First-principles data

Rh4MnTi5 in P4/mmm, no. 123 by r²SCAN => net magnetization 0.00 Bohr magnetons per atom
BiTlP2S7 in P21/c, no. 14 by r²SCAN => splitting of the top two valence bands 0.13 eV
Ag7La3Si4 in C2/m, no. 12 by r²SCAN => La 5d PDOS at E_F (states/eV/La atom) 0.55, La 4f PDOS at E_F (states/eV/La atom) 0.069, Ag 4d PDOS at E_F (states/eV/Ag atom) 0.052, Si 3p PDOS at E_F (states/eV/Si atom) 0.34
In2MnPbI6 in R3, no. 146 by r²SCAN+U+rVV10 => atomic volume 40.6 Å³/atom
Pt6Co5V in Immm, no. 71 by r²SCAN => V 3d PDOS at E_F (states/eV/V atom) 0.74, Co 3d PDOS at E_F (states/eV/Co atom) 0.54, Pt 5d PDOS at E_F (states/eV/Pt atom) 0.21
Y5GeSe4 in Immm, no. 71 by r²SCAN => average Bader volume per Y atom 16.1 Å3, average Bader volume per Ge atom 34.4 Å3, average Bader volume per Se atom 32.0 Å3
Ag3RuLa4 in P4/mmm, no. 123 by r²SCAN => net magnetization 0.00 Bohr magnetons per atom
Sn2PdBaGe in I4mm, no. 107 by r²SCAN => average net Bader charge per Ba atom 1.26 e, average net Bader charge per Pd atom -0.85 e, average net Bader charge per Sn atom 0.05 e, average net Bader charge per Ge atom -0.52 e
SrFeRhSi2 in I-4m2 by r²SCAN => heat of formation -0.60 eV/atom
AgPd15Fe4 in P4/mmm, no. 123 by r²SCAN => average net Bader charge per Fe atom 0.85 e, average net Bader charge per Pd atom -0.24 e, average net Bader charge per Ag atom 0.13 e
PuSrO3 in Pnma, no. 62 by r²SCAN+U => plutonium site moment 3.58 Bohr magnetons
PdLaF6 in Fm-3m, no. 225 by r²SCAN => atomic volume 20.4 Å³/atom